formula, space group, system, method, result
Cu3 Pd4 Sn2, C2/m, +2% biaxial strain in the (100) plane, HISS, calculated electronic band gap 0.0 eV
Hf3 O18 Y4 Zr3, Cm, at 5 GPa, DD-r2SCANH, calculated electronic band gap 5.3 eV
Ag6 Cu1, C2/m, +5.4% shear strain between [100] and [010], r2SCAN, mean nearest-neighbour (NN) spacing 2.723 Å; smallest first-neighbour distance of copper 2.701 Å; maximum distance from Cu to its first-shell neighbors 2.938 Å
Cu1 Ni3 Rh6 Ru6, Fmm2, -, r2SCAN, volume 13 Å^3/atom